Simulation summary

DFT-r2SCAN run on As1 Ga1 in No. 216, constant hydrostatic P = −2 GPa, tension ∥ [111], other σ_ij relaxed, σ and ε referenced to the state under P alone finished: enthalpy change ΔH at a tensile strain of 1% = 1.0 meV/atom, enthalpy change ΔH at a tensile strain of 2.5% = 5.8 meV/atom, enthalpy change ΔH at a tensile strain of 5% = 22.3 meV/atom, enthalpy change ΔH at a tensile strain of 7.5% = 47.8 meV/atom, enthalpy change ΔH at a tensile strain of 10% = 80.4 meV/atom, enthalpy change ΔH at a tensile strain of 12.5% = 117.4 meV/atom
DFT-r2SCAN run on N1 Ta1 in No. 187, WC prototype, tensile loading in the [2-1-10] direction at fixed hydrostatic pressure P = 8 GPa, other stresses relaxed, stress and strain referenced to equilibrium at P finished: enthalpy change ΔH at a tensile strain of 15% = 345.3 meV/atom, enthalpy change ΔH at a tensile strain of 17.5% = 444.5 meV/atom, enthalpy change ΔH at a tensile strain of 20% = 548.4 meV/atom, enthalpy change ΔH at a tensile strain of 22.5% = 654.3 meV/atom, enthalpy change ΔH at a tensile strain of 25% = 759.5 meV/atom, enthalpy change ΔH at a tensile strain of 26.2% = 810.9 meV/atom
DFT-r2SCAN run on C in No. 227, constant hydrostatic P = −2 GPa, tension ∥ [111], other σ_ij relaxed, σ and ε referenced to the state under P alone finished: enthalpy change ΔH at a tensile strain of 1% = 2.1 meV/atom, enthalpy change ΔH at a tensile strain of 2.5% = 12.6 meV/atom, enthalpy change ΔH at a tensile strain of 5% = 47.4 meV/atom, enthalpy change ΔH at a tensile strain of 7.5% = 99.9 meV/atom, enthalpy change ΔH at a tensile strain of 10% = 165.0 meV/atom, enthalpy change ΔH at a tensile strain of 12.5% = 237.2 meV/atom
DFT-r2SCAN run on InP in F-43m, under a constant hydrostatic pressure of 8 GPa, in shear on (111) along [11-2], other stresses relaxed, stress and strain counted from the hydrostatic state finished: strain enthalpy at 21% shear strain = 57.3 meV/atom, strain enthalpy at 24.5% shear strain = 73.4 meV/atom, strain enthalpy at 28% shear strain = 90.1 meV/atom, strain enthalpy at 31.5% shear strain = 106.9 meV/atom, strain enthalpy at 35% shear strain = 123.2 meV/atom
DFT-r2SCAN run on Al1 N1 in No. 186, wurtzite, (0001)[1-100] shear at a fixed hydrostatic pressure of 4 GPa, other stress components relaxed, stress and strain relative to the hydrostatic state finished: strain enthalpy at 21% shear strain = 154.3 meV/atom, strain enthalpy at 24.5% shear strain = 201.0 meV/atom, strain enthalpy at 28% shear strain = 249.6 meV/atom, strain enthalpy at 31.5% shear strain = 297.6 meV/atom
DFT-r2SCAN run on Cu in No. 225, (111)[11-2] shear with a fixed superimposed hydrostatic pressure of 8 GPa, other stresses relaxed to their hydrostatic values, stress and strain in excess of the hydrostatic preload finished: strain enthalpy at 14% shear strain = 18.3 meV/atom, strain enthalpy at 17.5% shear strain = 24.5 meV/atom
DFT-r2SCAN run on Co1 Si2 in No. 225, fluorite lattice, [100] tensile loading under constant 8 GPa hydrostatic confinement, all other strains free to relax, stress and strain as increments from the hydrostatic preload (remark: run without spin, though a magnetic state lies lower at the highest stress; past the first instability in r2SCAN) finished: enthalpy change ΔH at a tensile strain of 30% = 350.5 meV/atom, enthalpy change ΔH at a tensile strain of 32.5% = 407.7 meV/atom, enthalpy change ΔH at a tensile strain of 35% = 468.7 meV/atom, enthalpy change ΔH at a tensile strain of 37.5% = 532.9 meV/atom, enthalpy change ΔH at a tensile strain of 40% = 599.9 meV/atom, enthalpy change ΔH at a tensile strain of 42.5% = 669.3 meV/atom
DFT-r2SCAN run on Si in No. 227, (111)[11-2] shear with a fixed superimposed hydrostatic pressure of 4 GPa, other stresses relaxed to their hydrostatic values, stress and strain in excess of the hydrostatic preload finished: strain enthalpy at 21% shear strain = 125.6 meV/atom, strain enthalpy at 24.5% shear strain = 160.9 meV/atom, strain enthalpy at 28% shear strain = 197.6 meV/atom, strain enthalpy at 31.5% shear strain = 235.5 meV/atom, strain enthalpy at 35% shear strain = 273.1 meV/atom, strain enthalpy at 38.5% shear strain = 310.8 meV/atom